DFT results

| Formula | Symmetry | Case | Method | Remark | Result |
|---|---|---|---|---|---|
| HfSnS2Se2 | Cm | +1.6% biaxial strain in the (001) plane | DFT-PBEsol | - | distance from S to its farthest first-shell neighbor 2.716 Å; out-of-plane strain ε⊥ for the (001) orientation -0.898 % |
| Ge2SSe | Pmn21 | - | rev-vdW-DF2 | - | distance from S to its farthest first-shell neighbor 2.494 Å |
| Ge3SSeTe | Cm | +0.8% uniaxial strain along [001] | DFT-PBE | - | distance from S to its farthest first-shell neighbor 2.555 Å; ⟨ε⊥⟩ -0.161 % |
| HfP2S6 | Fdd2 | -1% biaxial strain in the (001) plane | DFT (r2SCAN) | - | distance from S to its farthest first-shell neighbor 2.031 Å; out-of-plane strain ε⊥ for the (001) orientation 0.385 % |
| TiSn3S4Se4 | C2/m | +2.4% uniaxial strain along [001] | DFT (r2SCAN) | - | distance from S to its farthest first-shell neighbor 2.617 Å; ⟨ε⊥⟩ -0.575 % |
| HfSnS4 | Cmmm | - | DFT-PBEsol | - | distance from S to its farthest first-shell neighbor 2.634 Å |
| BaCoSO | Cmcm | +0.75% uniaxial strain along [010] | DFT-PBEsol | - | distance from S to its farthest first-shell neighbor 2.263 Å; ⟨ε⊥⟩ -0.254 % |
| Cd7SSe2Te4 | Cm | +1.6% biaxial strain in the (001) plane | DFT-PBE | - | distance from S to its farthest first-shell neighbor 2.665 Å; out-of-plane strain ε⊥ for the (001) orientation -2.128 % |
| berthierite (FeSb2S4) | Pnma | -1.6% uniaxial strain along [100] | DFT (r2SCAN) | doubtful | distance from S to its farthest first-shell neighbor 2.450 Å; ⟨ε⊥⟩ 0.381 % |
| LiCrS2 | C2/m | -1.6% biaxial strain in the (001) plane | DFT-PBEsol | - | distance from S to its farthest first-shell neighbor 2.547 Å; out-of-plane strain ε⊥ for the (001) orientation 1.011 % |
| NbW3S8 | Imm2 | -3% biaxial strain in the (010) plane | r2SCAN+D3(BJ) | - | distance from S to its farthest first-shell neighbor 2.430 Å; out-of-plane strain ε⊥ for the (010) orientation 0.987 % |
| MoCrO5S | Pm | -0.5% biaxial strain in the (001) plane | PBE+D3(BJ) | - | distance from S to its farthest first-shell neighbor 1.998 Å; out-of-plane strain ε⊥ for the (001) orientation 0.384 % |